formula  space group  theory  volume [Å³ per atom]
OsLaSr₂O₆  Pc  DFT-r2SCAN  14.7